DFT results

Task: estimate the r2SCAN+rVV10 result for the reaction PHC(CH3)3* → PH2* + CH2C(CH3)2(g) (β-hydride elimination; the group's β H atom goes to the P atom that bore the alkyl) at the two atoms of one dimer (Si-PHC(CH3)3 and Si-H) on H-terminated Si(001)-(2×1) except at the reaction site (slab model with a 2.36 nm² lateral cell) (remark: not checked against measurements; a lower path may exist; a structure isn't fully relaxed).
Answer: reaction barrier 2.45 eV and energy barrier of the reverse surface reaction, from adsorbed products 1.55 eV

Q: What does r2SCAN+rVV10 give for the reaction Zr(NMe2)4 → Zr(NMe2)3* + NMe2* (dissociative adsorption) on bare TiN(100) (1.16 nm² cell) (remark: this method missed its lab check on barriers; crowded by its periodic images; its electronic state is in doubt)?
A: The activation energy from the adsorbed state is 1.15 eV, the E_TS − E(separated reactants) is -2.04 eV, the reverse barrier is 0.61 eV and the overall activation energy, largest rise from any state to a later one is 1.15 eV.

Task: estimate the rev-vdW-DF2//r2SCAN+rVV10 result for the etch step (*O)SiF3 + ClF3(g) → *OClF2 + SiF4(g) (ClF3 breaking the last Si-O back bond; once the site has reacted with 2 HF) on α-cristobalite SiO2(101) with 4.9 F per nm² (1.63 nm² cell) (remark: r2SCAN+rVV10 missed its lab check on barriers; a higher saddle may lie on the way; a lower path may exist; other bonds change too; the saddle may be that of another motion).
Answer: activation energy from the adsorbed state 1.03 eV, energy of the transition state with respect to the infinitely separated reactants 0.59 eV, backward activation energy E_a,b (adsorbed products as reference) 1.01 eV and overall activation energy (maximum energy rise from any state to any later state, desorption included) 1.03 eV

Q: What does PBE0-D3(BJ) on r2SCAN+rVV10 geometries give for the reaction Al-O + H2O → Al-OH + H-O of one molecule with one Al-O bond in amorphous LaAlO3 (at one 1.75 Å bond picked as typical, with the attacked Al bonded to 4 O, and the leaving O to 2 Al and 2 La at angles of 85°, 121° and 126° to the bond) (remark: barely checked against measurements; a learned potential made the glass; other bonds change too; probably about 0.2 eV too low, to judge by coupled cluster on molecules; the search is unsure in glasses with a metal; includes the molecule's move from another atom, where it may react more easily)?
A: The barrier height from the molecule's lowest-energy configuration adjacent to the bond is 0.70 eV.